Task: estimate the r2SCAN shifted to the HSE06 gap result for Tb₂SrS₄ [Pnma, #62].
Answer: refractive index at 589 nm (along a) 2.43, refractive index at 589 nm (along b) 2.49 and refractive index at 589 nm (along c) 2.48

Task: estimate the r2SCAN shifted to the HSE06 gap result for ReKF₆ [R-3m, #166].
Answer: refractive index at 589 nm (across c) 1.47 and refractive index at 589 nm (along c) 1.52

Task: estimate the r2SCAN+rVV10 shifted to the HSE06 gap result for C₂₈H₃₄CoN₄O₁₂ [P-1, #2].
Answer: refractive index at 589 nm (at 23° from c) 1.60, refractive index at 589 nm (at 10° from a) 1.67 and refractive index at 589 nm (at 37° from b) 1.87

Q: What does r2SCAN shifted to the HSE06 gap give for PtPbTeO₆ [P-31c, #163]?
A: The refractive index at 589 nm (across c) is 2.35 and the refractive index at 589 nm (along c) is 2.24.

Q: What does r2SCAN shifted to the HSE06 gap give for calcium hafnium sulfide (CaHfS₃) [Pnma, #62]?
A: The refractive index at 589 nm (along a) is 3.06, the refractive index at 589 nm (along b) is 2.99 and the refractive index at 589 nm (along c) is 2.96.

Task: estimate the r2SCAN shifted to the HSE06 gap + spin-orbit coupling result for Pb₂BaSe₃ [Immm, #71].
Answer: refractive index at 589 nm (along a) 4.22, refractive index at 589 nm (along b) 4.33 and refractive index at 589 nm (along c) 3.95

Task: estimate the r2SCAN+rVV10 shifted to the HSE06 gap result for chalcopyrite LiInTe2 [I-42d].
Answer: refractive index at 589 nm (across c) 2.88 and refractive index at 589 nm (along c) 2.90

Q: What does r2SCAN shifted to the HSE06 gap + spin-orbit coupling give for Rb₃I₂Br [P-3m1, #164]?
A: The refractive index at 589 nm (across c) is 1.70 and the refractive index at 589 nm (along c) is 1.71.

Task: estimate the r2SCAN+U shifted to the HSE06 gap result for CoMgO₃ [Pnma, #62].
Answer: refractive index at 589 nm (along a) 3.92, refractive index at 589 nm (along b) 4.33 and refractive index at 589 nm (along c) 4.47

Task: estimate the r2SCAN+rVV10 shifted to the HSE06 gap result for C₁₁H₁₅N₃O₅ [P-1, #2].
Answer: refractive index at 589 nm (at 27° from b) 1.54, refractive index at 589 nm (at 48° from a) 1.75 and refractive index at 589 nm (at 52° from a) 1.79

Q: What does r2SCAN shifted to the HSE06 gap give for CaGa2As2 [R-3m]?
A: The refractive index at 589 nm (across c) is 4.00 and the refractive index at 589 nm (along c) is 4.09.

Q: What does r2SCAN shifted to the HSE06 gap give for Cs4TlPu3O12 [C2/m]?
A: The refractive index at 589 nm (nearly perpendicular to the ab plane) is 2.35, the refractive index at 589 nm (along b) is 2.36 and the refractive index at 589 nm (at 8° from a) is 2.48.

Q: What does r2SCAN+rVV10 shifted to the HSE06 gap give for ScBiCl₆ [C2, #5]?
A: The refractive index at 589 nm (perpendicular to the ab plane) is 1.94, the refractive index at 589 nm (along a) is 2.03 and the refractive index at 589 nm (along b) is 2.04.

Q: What does r2SCAN+U shifted to the HSE06 gap give for Mn₂SiF₈ [C2/m, #12]?
A: The refractive index at 589 nm (along b) is 1.47, the refractive index at 589 nm (at 40° from a) is 1.49 and the refractive index at 589 nm (at 23° from c) is 1.49.

Task: estimate the r2SCAN+rVV10 shifted to the HSE06 gap result for BiK₂Rb [P-6m2, #187].
Answer: refractive index at 589 nm (across c) 2.75 and refractive index at 589 nm (along c) 2.23

Q: What does r2SCAN+U+rVV10 shifted to the HSE06 gap give for MoKH₂Br₈ [P-1, #2]?
A: The refractive index at 589 nm (at 38° from b) is 1.16, the refractive index at 589 nm (at 46° from a) is 1.62 and the refractive index at 589 nm (at 15° from c) is 2.57.